DFT results

When AlF2I* dissociation to AlFI* + F* on the (110) face of Al-terminated D0₂₃ (ZrAl3-type) ZrAl3 is calculated with rev-vdW-DF2, the r(Al···F) of the scissile bond in the transition structure is 3.14 angstrom, the absolute value of the transition-state imaginary frequency, frozen slab is 70 1/cm, the q_Bader(ads) at the TS is -1.59 e and the E_ZPE(TS) − E_ZPE(IS) is -0.02 eV.